the gas-phase ligand-exchange reaction Rh(CH₂CHCH₂)₃ + GeH₄ → RhH(CH₂CHCH₂)₂ + GeH₃CH₂CHCH₂ was studied in transition-state theory with Eckart tunneling on ωB97M-V//ωB97X-D3(BJ) (remark: not checked against measurements; part of the path wasn't followed, so the barrier may be higher), where its log10 of the ratio of reaction rate to collision rate at 100 °C in the high-pressure limit equals -17.8, its log10 of the ratio of reaction rate to collision rate at 200 °C in the high-pressure limit equals -15.0, its log10 of the ratio of reaction rate to collision rate at 300 °C in the high-pressure limit equals -13.2 and its log10 of the ratio of reaction rate to collision rate at 400 °C in the high-pressure limit equals -11.9.
Pt on Ti's site in rutile TiO2 in P42/mnm (charge -1, spin 1/2, about D2h symmetry, nucleus: Pt with 6 O at 2.02 to 2.08 Å, part of the defect and with the most spin) was studied in DD-PBE0 on HSE06 geometries, where its N↑ − N↓ in the atom's Voronoi cell equals 0.395 electrons.
Within HSE06 on r2SCAN geometries, a Ga atom (with a share of the trapped electrons; neighbours O at 1.91, 1.92 and 1.94 Å; nearest metal Ga at 2.67 Å; 1.65 Å from the defect) at an O vacancy (charge 0; the missing O was bonded to 2 Ga and 1 Zn; nearest metals Ga at 1.4 Å, Ga at 1.7 Å, Zn at 2.1 Å, Ga at 3.5 Å and Ga at 3.8 Å) in amorphous Ga-Zn-O with Ga:Zn = 2:1 (remark: such values missed their lab check; a learned potential made the glass) is found to have a nuclear quadrupole coupling constant C_Q of ⁷¹Ga of -17.7 MHz and an EFG tensor asymmetry of 0.61.
Within G0W0@ωB97X-D3(BJ)//ωB97X-D3(BJ), gaseous Te(tBu)F (name: (tert-butyl)fluorotellurium) (remark: not checked against measurements) is found to have a negative of the energy of occupied level 2 relative to vacuum, counted from the highest, degenerate levels grouped of 10.2 eV, a negative of the energy of occupied level 3 relative to vacuum, counted from the highest, degenerate levels grouped of 12.4 eV, a negative of the energy of occupied level 4 relative to vacuum, counted from the highest, degenerate levels grouped of 13.5 eV, a negative of the energy of occupied level 5 relative to vacuum, counted from the highest, degenerate levels grouped of 13.9 eV, a negative of the energy of occupied level 6 relative to vacuum, counted from the highest, degenerate levels grouped of 13.9 eV and a negative of the energy of occupied level 7 relative to vacuum, counted from the highest, degenerate levels grouped of 14.1 eV.
Within RPBE on r2SCAN geometries, Sn_Zr in a-Ru₅₀Zr₅₀ (sample mean, one value per site) (remark: the same calculation in r2SCAN missed its lab check; a learned potential made the glass; only 1 site gave a value; sites were chosen for an easy hop of the host's atom) is found to have a relative activation energy for vacancy hopping vs Zr (barrier difference less binding) of -0.23 eV.
aluminum vacancy (V_Al) in the vicinity of the Al₂O₃/Al₀.₂₅Ga₀.₇₅N(0001) interface (0.8 Å into the Al0.25Ga0.75N from interface 1, the Ga face, (0001), of Al0.25Ga0.75N against Al2O3, at a site bonded to 3 N + 1 O, Fermi level at the VBM of Al0.25Ga0.75N, against fcc Al) was studied in HISS (remark: one site in one model; includes a wider rearrangement of the stack; not converged with the cell's size; a hybrid's energy for a metal is a doubtful reference; not checked against measurements), where its ΔEf, charge state +2 equals 4.83 eV and its ΔEf, charge state +1 equals 6.87 eV.
An O atom (bonded to 1 In, 1 Ga and 1 Zn; 2.99 Å from the defect) at an O vacancy holding one H (charge -1; as H on metal; the missing O was bonded to 1 Ga and 3 Zn; nearest metals Zn at 1.7 Å, Ga at 2.1 Å, Zn at 2.5 Å, Zn at 2.8 Å and In at 2.8 Å) in amorphous In-Ga-Zn oxide (In:Ga:Zn = 2:1:2) was studied in r2SCAN (remark: such values missed their lab check; a learned potential made the glass; it may ionize in a larger cell; metals trap two of the electrons, and in HSE06 such forms are almost never as stable as charge +1), where its C_Q (e²qQ/h) of ¹⁷O equals 5.58 MHz and its EFG tensor asymmetry equals 0.28.
Within r2SCAN, a Ga atom (with a share of the trapped electrons; neighbours O at 1.89, 1.89 and 1.93 Å; nearest metal Ga at 2.45 Å; 4.5 Å from the defect) at interstitial H (charge -1; as a hydroxyl; nearest metals Zn at 2.5 Å, In at 2.6 Å, In at 2.6 Å, Ga at 2.6 Å and In at 2.9 Å) in amorphous In-Ga-Zn oxide (In:Ga:Zn = 3:1:1) (remark: a learned potential made the glass; metals trap two of the electrons, and in HSE06 such forms are almost never as stable as charge +1; includes a lasting rearrangement of the glass) is found to have a change in atomic-sphere s occupancy Δns (same atom, with the defect minus without) of 0.09.
Randomly placed Ge atoms on Al sites in NiAl in Pm-3m (25.0 per 100 lattice sites, or 50% of the Al sites, atoms at rest, averaged over directions) was studied in LDA + Kubo-Greenwood on PBEsol geometries, where its residual electrical resistivity equals 18.2 micro-ohm cm and its residual resistivity per unit defect concentration equals 0.73 μΩ cm per % of sites.
Within ωB97M-V/SMD//B3LYP-D4, the HF₂⁻-mediated aqueous cleavage, with NH₄⁺, of the Si-Si bond of SiF-Si at a cage corner, in a ten-atom silicon cluster model capped with H mimicking a (111) face (3 extra explicit H2O, [preassociated etchant] = 1 M, associative mechanism) (remark: this method missed its lab check) is found to have a Gibbs free energy of the reactant complex relative to the separated reactants at 25 °C of 27.9 kJ mol⁻¹, a ΔG_TS1 referenced to the separate reactants (Si–F bond making and H transfer, T = 25 °C) of 57.1 kJ mol⁻¹, a G(first intermediate, adduct) − G(separated reactants) at 25 °C of 36.9 kJ mol⁻¹, a Gibbs free energy of the second intermediate (bond cleaved, new group on the central atom) relative to the separated reactants at 25 °C of 73.6 kJ mol⁻¹, a ΔG(TS3, 2 H transfers) vs. separated reactants at 25 °C of 84.8 kJ mol⁻¹ and a Gibbs free energy of the product complex relative to the separated reactants at 25 °C of -86.5 kJ mol⁻¹.
Sr-Nb co-doped m-ZrO₂ (P21/c), 3.12 cat% Sr and 6.25 cat% Nb (cell and ions relaxed to zero stress, single Zr₂₉Nb₂SrO₆₄ SQS cell) was studied in r2SCAN, where its mean static k value at fixed strain equals 21.4, its ε_min^S (static, smallest principal value) equals 17.1, its intermediate principal value of the clamped static dielectric tensor equals 22.7 and its ε_max^S (static, largest principal value) equals 24.5.
Within r2SCAN-D4/SMD//B3LYP-D4, the SiH(OH)₂-SiH₃ silicon model cluster with its Si-Si bond oxidized by CH3C(O)OOH + HF in aqueous solution (3 extra waters included explicitly, relative to the preassociated etchant at 1 M, multistep oxidation path) (remark: this method missed its lab check) is found to have a Δ‡G at 25 °C (greatest increase from the reactants or any preceding local minimum) of 51.7 kJ mol⁻¹ and a log10 of the reaction rate per bond in 1/s from the Eyring equation at 25 °C with the preassociated etchant complex at 1 M of 3.7.